{"formula": "a-SiO2 slab with 4.1 surface OH per nm²", "case": "trimethylgallium adsorbed, 1.45 nm² cell", "xc": "r2SCAN+rVV10", "remark": "one patch of a glass that a learned potential made; the slab has a lower form", "change in the cell's dipole moment on adsorption (positive if its positive end points outward) [e Å]": 0.13, "shift in the adsorption energy due to zero-point vibrations [eV]": 0.08, "harmonic ΔS of adsorption at 250 °C and 1 bar [J/(mol K)]": -187}